IrCuAg in P4/nmm | r2SCAN | reflectance (450 nm) 64 % | reflectance (550 nm) 68 % | reflectance (633 nm) 70 % | reflectance (650 nm) 71 %
TlBa₂AcF₈ in I-4m2 | r2SCAN shifted to the HSE06 gap | onset of direct absorption at 1 per μm 6.45 eV | calculated onset above band gap 0.16 eV | onset of direct absorption at 10 per μm 6.45 eV | direct absorption at 589 nm 0.00 per μm | efficiency of an ideal solar cell 0.5 μm thick by direct absorption 0.0 %
K₂CuAs in Cmcm | r2SCAN+rVV10 | electron effective mass 0.42 m_e
IrCuZn in P3m1 | r2SCAN | states at Fermi level with spin-orbit coupling 0.51 per eV per atom | cohesive energy with spin-orbit coupling 3.98 eV/atom
La₂U₂Se₉ in Pmma | r2SCAN+rVV10 | states at the Fermi level 0.20 per eV per atom
KLi₂PbF₈ in P-1 | r2SCAN | electrons per atom (filled shells, F 2p) 5.6 | band centre from the valence band top (filled shells, F 2p) -1.68 eV
Y₃Ag₂Al₇ in R-3m | r2SCAN | absorption of a small sphere in water (400 to 700 nm) 11 μm²/μm³ | absorption of a small sphere in water (700 to 1350 nm) 4.1 μm²/μm³
LaAuSb₂ in P4/nmm | r2SCAN+rVV10 | colour CIELAB (L*) 80 | colour CIELAB (a*) -4 | colour CIELAB (b*) 0.00 | colour CIELAB (C*) 4
BaSrLaWO6 in P222 | r2SCAN+U | magnetic moment 0.00 μB/atom
Ba3LaInS6 in R-3c | r2SCAN+rVV10 | electron effective mass 0.54 m_e
BiRuO₄ in Pc | r2SCAN | quadrupole coupling size (Ru) 129 MHz | highest NQR line (Ru) 38.7 MHz
Ba3Sr5Ti8O24 in P4/mmm | r2SCAN | mean Bader basin volume (Ba) 20.0 Å³ | mean Bader basin volume (Sr) 15.5 Å³ | mean Bader basin volume (Ti) 6.8 Å³ | mean Bader basin volume (O) 12.4 Å³
Tl₂TeBr₂Cl₄ in I4/m | r2SCAN+rVV10 | electron density of states mass 2.2 m_e | effective density of conduction states at 300 K 8.4e+19 per cm³ | distance to the next conduction band 0.53 eV | hole mass 2.0 m_e | hole density of states mass 2.1 m_e | effective density of valence states at 300 K 7.8e+19 per cm³
Ca₃Fe₂TiO₈ in P2₁ | r2SCAN+U | elastic constant (C11) 254 GPa | elastic constant (C12) 103 GPa | elastic constant (C13) 120 GPa | elastic constant (C22) 247 GPa | elastic constant (C23) 98.4 GPa | elastic constant (C33) 226 GPa
La₂Fe₂Ga₂C in C2/m | r2SCAN | field gradient Vzz (Ga) 7.25 ×10²¹ V/m² | field gradient's asymmetry (Ga) 0.93 | quadrupole coupling size (Ga) 30.0 MHz | highest NQR line (Ga) 17.0 MHz | field gradient Vzz (C) -2.53 ×10²¹ V/m² | field gradient's asymmetry (C) 0.21
Y₂ZrSe₅ in Cmcm | r2SCAN+rVV10 | mean Bader charge (Y) 1.97 e | mean Bader charge (Zr) 2.08 e | mean Bader charge (Se) -1.20 e
SrPtSi₃ in I4mm | r2SCAN | reflectance (450 nm) 44 % | reflectance (550 nm) 45 % | reflectance (633 nm) 53 % | reflectance (650 nm) 55 %
Pt₆Ga₈Ge in R-3 | r2SCAN | interband ε2 (3 eV) 17 | interband ε2 (5 eV) 7.4
YPt₅Sb in P4/mmm | r2SCAN | interband ε2 (3 eV) 15 | interband ε2 (5 eV) 7.7
Ti₄In₅Al₂ in P2/m | r2SCAN | shear modulus 60.9 GPa | Young's modulus 149 GPa | Poisson ratio 0.23 | density 6.47 g/cm³ | hydrostatic bulk modulus 90.1 GPa | universal anisotropy index 0.32
PbO₂ in I4₁/amd | HSE06 | calculated least direct gap 1.40 eV | calculated band gap with spin-orbit coupling 0.68 eV | calculated least direct gap with spin-orbit coupling 1.44 eV [expt.: PbO2 (β, P42/mnm): optical gap = 1.7 eV]
Ag₆HfF₁₂ in R-3 | r2SCAN | electrons per atom (filled shells, Ag 4d) 9.7 | band centre from the Fermi level (filled shells, Ag 4d) -1.68 eV | electrons per atom (filled shells, Hf 5d) 1.5 | band centre from the Fermi level (filled shells, Hf 5d) -5.59 eV | electrons per atom (filled shells, F 2p) 5.6 | band centre from the Fermi level (filled shells, F 2p) -4.38 eV
KScGeCl₆ in P-31c | r2SCAN+rVV10 shifted to the HSE06 gap | onset of direct absorption at 1 per μm 4.39 eV | calculated onset above band gap 0.00 eV | onset of direct absorption at 10 per μm 4.39 eV | direct absorption at 589 nm 0.00 per μm | efficiency of an ideal solar cell 0.5 μm thick by direct absorption 0.0 %
La₂YRhO₆ in P2₁/c | r2SCAN | mean Bader charge (La) 2.13 e | mean Bader charge (Y) 2.15 e | mean Bader charge (Rh) 1.35 e | mean Bader charge (O) -1.29 e